DFT results

Compound; Case; Functional; Remark; Result
bare ruthenium(0001); "reaction Hf(NMe2)4 → C8H23HfN4* + H* (by C-H scission; Hf(NMe2)4 = tetrakis(dimethylamido)hafnium) at a full inhibitor layer of ethanethiol (bound by EtSH → C2H5S* + ½ H2; 6.3 per nm²), less one molecule per cell,, 1.57 nm² supercell"; r2SCAN+rVV10; not checked against measurements; "transition-state energy referenced to the reactants at infinite separation 1.05 eV; activation barrier from the adsorbed state 1.71 eV; ΔE_TS = E_TS(with inhibitor) − E_TS(without inhibitor), best site on each surface 4.63 eV"
methyl-functionalized amorphous SiO2 (model of SiOCH) with 2.8 Si-CH3/nm² and 1.4 OH/nm²; "reaction RuCpEt(CO)2 → Ru(C5H5)Et(CO)* + CO (RuCpEt(CO)2 = dicarbonyl(cyclopentadienyl)(ethyl)ruthenium) at a full inhibitor layer of acetic acid (bound by AcOH + OH* → C2H3O2* + H2O; 0.7 per nm²), 1.45 nm² supercell"; r2SCAN+rVV10; "not checked against measurements; from a constrained structure, not a true saddle; one patch of a glass that a learned potential made; the slab may have a lower form"; "transition-state energy referenced to the reactants at infinite separation 1.68 eV; activation barrier from the adsorbed state 2.28 eV; ΔE_TS = E_TS(with inhibitor) − E_TS(without inhibitor), best site on each surface 0.32 eV"
amorphous Al2O3 surface with an OH density of 7.2 nm⁻²; reaction O-H* + RuCpEt(CO)2 → O-RuEt(CO)2* + CpH (RuCpEt(CO)2 = dicarbonyl(cyclopentadienyl)(ethyl)ruthenium), 1.11 nm² supercell; HSE06-D3(BJ)//r2SCAN+rVV10; "r2SCAN+rVV10 missed its lab check on barriers; a higher saddle may lie on the way; one patch of a glass that a learned potential made; the slab has a lower form"; transition-state energy referenced to the reactants at infinite separation 0.38 eV
amorphous HfO2 surface with an OH density of 6.7 nm⁻²; "reaction O-H* + Hf(NMe2)4 → O-Hf(NMe2)3* + HNMe2 (Hf(NMe2)4 = tetrakis(dimethylamido)hafnium) at a full inhibitor layer of methanethiol (bound by MeSH + OH* → CH3S* + H2O; 3.3 per nm²), less one molecule per cell,, 1.19 nm² supercell"; HSE06-D3(BJ)//r2SCAN+rVV10; "not checked against measurements; one patch of a glass that a learned potential made"; "transition-state energy referenced to the reactants at infinite separation -1.42 eV; activation barrier from the adsorbed state 0.08 eV; ΔE_TS = E_TS(with inhibitor) − E_TS(without inhibitor), best site on each surface 0.63 eV; ΔE_rxn (separated reactants → adsorbed products) -1.98 eV; energy of the separated products relative to the separated reactants -1.97 eV"
bare tungsten(110); "reaction HfCp(OMe)3 → C8H13HfO3* + H* (by C-H scission; HfCp(OMe)3 = (cyclopentadienyl)trimethoxohafnium) at a full inhibitor layer of acetic acid (bound by AcOH → C2H3O2* + ½ H2; 7.4 per nm²), 1.48 nm² supercell"; optB88-vdW//r2SCAN+rVV10; "not checked against measurements; the inhibitors move aside, over an unknown barrier"; "transition-state energy referenced to the reactants at infinite separation 2.31 eV; activation barrier from the adsorbed state 3.01 eV; ΔE_TS = E_TS(with inhibitor) − E_TS(without inhibitor), best site on each surface 4.74 eV; ΔE_rxn (separated reactants → adsorbed products) 1.86 eV"
a-Si3N4 with an areal density of 4.3 per nm² for NH2 and 4.3 per nm² for NH; "reaction [C5H7O2]* + Ru(dmpd)2 → dmpd* + [C5H7O2]Ru(dmpd) (Ru(dmpd)2 = bis(2,4-dimethylpentadienyl)ruthenium) at a full inhibitor layer of acetylacetone (enol) (bound by Hacac + NH2* → C5H7O2* + NH3; 3.4 per nm²), 1.16 nm² supercell"; ωB97M-V//r2SCAN+rVV10; "not checked against measurements; from a constrained structure, not a true saddle; its edge-sharing tetrahedra may be unusually reactive; one patch of a glass that a learned potential made; the slab has a lower form"; "transition-state energy referenced to the reactants at infinite separation 7.14 eV; activation barrier from the adsorbed state 7.94 eV"
bare TiN(100); "reaction RuCp2 → C10H9Ru* + H* (by C-H scission, with the H going to the surface's N; RuCp2 = bis(cyclopentadienyl)ruthenium) at a full inhibitor layer of acetic acid (bound by AcOH → C2H3O2* + ½ H2; 5.6 per nm²), less one molecule per cell,, 1.78 nm² cell"; optB88-vdW//r2SCAN+rVV10; not checked against measurements; "transition-state energy referenced to the reactants at infinite separation 0.71 eV; activation barrier from the adsorbed state 1.93 eV; ΔE_TS = E_TS(with inhibitor) − E_TS(without inhibitor), best site on each surface 0.40 eV; ΔE_rxn (separated reactants → adsorbed products) 0.49 eV"